Simulation summary

DFT (PBE) predicts that BaPbSn2O6 (I-42m) (+3% biaxial strain in the (001) plane) has an electron effective mass m* of 0.51 m₀. rev-vdW-DF2 predicts that ordered PbSe0.75Te0.25 (P4mm, #99) has an electron effective mass m* of 0.25 m₀. DFT (PBEsol) predicts that SnSi7C8 (P3m1) (-2.4% biaxial strain in the (0001) plane) has an electron effective mass m* of 0.38 m₀. DFT (PBEsol) predicts that GaInSc2O6 (P-6m2, #187) has an electron effective mass m* of 0.39 m₀. DFT (PBEsol) predicts that ordered Cd0.2Zn0.8Se (I-4m2, #119) ((100)-plane biaxial strain: -1%) has an electron effective mass m* of 0.08 m₀. r2SCAN+D4 predicts that B2NP (Amm2, #38) has an electron effective mass m* of 0.48 m₀. PBEsol+D3 predicts that Mg2GaAl3O8 (Cm) (+0.75% uniaxial strain along [010]) has an electron effective mass m* of 0.34 m₀. r2SCAN meta-GGA gives TaPb2ScO6 (P4/mmm, #123) (P4/mmm symmetry prior to optimization) (remark: doubtful) an electron effective mass m* of 0.47 m₀.